Mg$_5$Pb (space group #155); r²SCAN; near-Fermi-level density of states (DOS, window half-width ≈ 0.2 eV) 0.402 states/eV per atom
Ca$_6$BiSiN$_2$ (space group #225); r²SCAN; near-Fermi-level density of states (DOS, window half-width ≈ 0.2 eV) 0.489 states/eV per atom; polycrystalline shear modulus in the Voigt-Reuss-Hill approximation 47.06 GPa; E$_{VRH}$ 112.3 GPa; elastic stiffness constant C$_{11}$ 122.1 GPa; elastic stiffness constant C$_{12}$ 30.37 GPa; elastic stiffness constant C$_{44}$ 47.88 GPa
CoNiGeSi (space group #6), -0.8% uniaxial strain along [100]; GGA-PBEsol; near-Fermi-level density of states (DOS, window half-width ≈ 0.2 eV) 0.335 states/eV per atom; elastic strain energy 0.334 meV per atom; stress along the uniaxial loading direction (positive for tension) -0.869 GPa
hexagonal Ti$_3$Sn, +3% shear strain between [11-20] and [0001]; GGA-PBEsol; near-Fermi-level density of states (DOS, window half-width ≈ 0.2 eV) 1.029 states/eV per atom; elastic strain energy 1.094 meV per atom; σ$_{shear}$ 0.711 GPa
TaSi$_2$ (tantalum disilicide) (space group #139); GGA-PBE; near-Fermi-level density of states (DOS, window half-width ≈ 0.2 eV) 0.281 states/eV per atom; average v$_F$ 7.590 10⁵ m/s
MoReS4 (space group P-6m2); r2SCAN+rVV10; near-Fermi-level density of states (DOS, window half-width ≈ 0.2 eV) 0.395 states/eV per atom; near-E$_F$ spin polarization 61.48 %; maximum local spin moment 0.779 μ_B
BaAu$_5$ (space group #191), +4.5% uniaxial strain along [1-100], other dimensions held; r²SCAN (remark: doubtful: the k-mesh, or the interpolation on it, may be too coarse); near-Fermi-level density of states (DOS, window half-width ≈ 0.2 eV) 0.445 states/eV per atom
CuCd$_4$As$_3$ (space group #187), at 1 GPa; GGA-PBEsol; near-Fermi-level density of states (DOS, window half-width ≈ 0.2 eV) 0.332 states/eV per atom
AuAgSn3 (space group C2), +3.6% shear strain between [001] and [010]; GGA-PBEsol; near-Fermi-level density of states (DOS, window half-width ≈ 0.2 eV) 0.373 states/eV per atom; elastic strain energy 1.531 meV per atom; σ$_{shear}$ 0.605 GPa
Ag$_2$Cu$_2$Al (space group #160), +3.6% uniaxial strain along [0001], other dimensions held; GGA-PBEsol (remark: doubtful: the k-mesh, or the interpolation on it, may be too coarse); near-Fermi-level density of states (DOS, window half-width ≈ 0.2 eV) 0.295 states/eV per atom
Nb$_2$VRe (space group #10), +1% uniaxial strain along [010]; r2SCAN+rVV10; near-Fermi-level density of states (DOS, window half-width ≈ 0.2 eV) 0.744 states/eV per atom; average v$_F$ 5.054 10⁵ m/s
η2-AlCu (space group C2/m); DFT-LDA; near-Fermi-level density of states (DOS, window half-width ≈ 0.2 eV) 0.199 states/eV per atom; total energy with respect to the P$\bar{1}$ structure -0.98 meV per atom
W$_3$Mn$_3$Pt$_2$ (space group #187); DFT-LDA; near-Fermi-level density of states (DOS, window half-width ≈ 0.2 eV) 0.942 states/eV per atom
Hf$_2$TiMoSi$_4$ (space group #6), -1% biaxial strain in the (001) plane; WC; near-Fermi-level density of states (DOS, window half-width ≈ 0.2 eV) 0.508 states/eV per atom
CoPt$_3$AgCd$_3$ (space group #99); GGA-PBE; near-Fermi-level density of states (DOS, window half-width ≈ 0.2 eV) 0.686 states/eV per atom; near-E$_F$ spin polarization -50.17 %; maximum local spin moment 1.659 μ_B
MnFeAl$_2$Sn$_2$ (space group #115), -3.6% biaxial strain in the (001) plane, other dimensions held; AM05; near-Fermi-level density of states (DOS, window half-width ≈ 0.2 eV) 0.749 states/eV per atom; near-E$_F$ spin polarization -62.21 %; maximum local spin moment 1.773 μ_B; elastic strain energy 39.88 meV per atom; average in-plane stress (σ$_{xx}$ + σ$_{yy}$)/2 (tensile > 0) -11.63 GPa
TaCoAl4 (space group R-3m); GGA-PBEsol; near-Fermi-level density of states (DOS, window half-width ≈ 0.2 eV) 0.653 states/eV per atom
GeV$_2$Te$_4$ (space group #119), on the lattice of GeSb2Te4; GGA-PBEsol; near-Fermi-level density of states (DOS, window half-width ≈ 0.2 eV) 0.814 states/eV per atom; near-E$_F$ spin polarization 98.09 %; maximum local spin moment 2.247 μ_B
MgLi$_2$ (space group #227), +2% biaxial strain in the (001) plane; GGA-PBEsol; near-Fermi-level density of states (DOS, window half-width ≈ 0.2 eV) 0.527 states/eV per atom; elastic strain energy 1.977 meV per atom; average in-plane stress (σ$_{xx}$ + σ$_{yy}$)/2 (tensile > 0) 0.733 GPa
SmHfSi (space group #139); r²SCAN; near-Fermi-level density of states (DOS, window half-width ≈ 0.2 eV) 1.681 states/eV per atom; near-E$_F$ spin polarization 74.29 %; maximum local spin moment 5.671 μ_B
W$_2$IrPt (space group #25); GGA-PBEsol; near-Fermi-level density of states (DOS, window half-width ≈ 0.2 eV) 0.513 states/eV per atom; average v$_F$ 5.151 10⁵ m/s
GeSe (germanium(II) selenide) (space group #216); DFT-LDA; near-Fermi-level density of states (DOS, window half-width ≈ 0.2 eV) 0.185 states/eV per atom; average v$_F$ 3.264 10⁵ m/s
TiVGe$_4$ (space group #22), -2.4% biaxial strain in the (001) plane, other dimensions held; RPBE; near-Fermi-level density of states (DOS, window half-width ≈ 0.2 eV) 0.369 states/eV per atom
B2 cobalt monoaluminide (space group #221); r²SCAN; near-Fermi-level density of states (DOS, window half-width ≈ 0.2 eV) 0.389 states/eV per atom; average v$_F$ 3.104 10⁵ m/s